La5Te (P4/mmm) was studied in AM05 (remark: doubtful: it includes the strain energy of another functional's geometry), where its formation energy equals -0.41 eV/atom.
Pd2PtIn3 (P-3m1) was studied in r²SCAN, where its formation energy equals -0.55 eV/atom.
Within PBEsol, Co4Mn3NiB4 (Amm2) is found to have a formation energy of -0.35 eV/atom.
Within r2SCAN+D3(BJ), As4Se3SBr4 (Cm) is found to have a formation energy of -0.39 eV/atom.
Within rVV10, ZnSiS3 (R-3) is found to have a formation energy of -0.63 eV/atom.
YSc3O6 (R-3) was studied in RPA@r2SCAN, where its formation energy equals -3.76 eV/atom.
Within r²SCAN, ordered SrS0.75Se0.25 (Pm-3m) is found to have a formation energy of -2.43 eV/atom.
Ti3IrCuIn3 (P-6) was studied in HSE06, where its formation energy equals -0.39 eV/atom.
CsSnBr3 (I4/mcm) was studied in PBEsol, where its formation energy equals -1.36 eV/atom.
Within AM05, GaSbNP (P3m1) (remark: doubtful: it includes the strain energy of another functional's geometry) is found to have a formation energy of 0.16 eV/atom.
Within PET-MAD-S 1.6 (machine-learned potential), ordered InSe0.5S0.5 (Pmn2_1) is found to have a formation energy of -0.68 eV/atom.
Within optB86b-vdW, PdAu2In (Fm-3m) is found to have a formation energy of -0.21 eV/atom.